Computed values

TPSS predicts that AuPdLaCa (Amm2, No. 38) (remark: doubtful: it includes the strain energy of another functional's geometry) has an E_form of -0.73 eV per atom. r2SCAN predicts that PbZn4S4Te (R3m) has an E_form of -0.72 eV per atom. PET-MAD-S 1.6 (machine-learned potential) gives AlGaNP (Pmc2_1, No. 26) an E_form of -0.70 eV per atom. MACE-MPA-0 (machine-learned potential) predicts that Sc2Ni2Zn (Immm) has an E_form of -0.49 eV per atom. LAK gives MoWZrN2 (Cc, No. 9) (remark: doubtful: it includes the strain energy of another functional's geometry) an E_form of -0.64 eV per atom. r²SCAN+D3(BJ)-ATM predicts that AuPO4 (C2/c) has an E_form of -1.44 eV per atom. PBEsol+D3 gives Mg2SrAsP (P3m1, No. 156) (3/3 superlattice) an E_form of -1.03 eV per atom. rVV10 predicts that Rb2Cd2H4ClF (I4/mmm) has an E_form of -0.74 eV per atom. PET-OMAD-S (machine-learned potential) gives lithium borocarbide (P-6m2, No. 187) an E_form of -0.38 eV per atom. TM gives MgScCu2 (Fm-3m) an E_form of -0.14 eV per atom. PET-OMat-S (machine-learned potential) gives InNb3 (Cmmm, No. 65) an E_form of 0.04 eV per atom. PBEsol predicts that MgZnTe2 (Pmn21) has an E_form of -0.59 eV per atom. r2SCAN predicts that Ga4NP2Sb (Pmm2, No. 25) has an E_form of -0.20 eV per atom. MS1 gives Al2InScN4 (I-4, No. 82) an E_form of -1.10 eV per atom. GAM gives Zr2Ta2SiGe (Imma) an E_form of -0.70 eV per atom. MACE-MPA-0 (machine-learned potential) predicts that PdMgBa2 (R3m, No. 160) has an E_form of -0.36 eV per atom.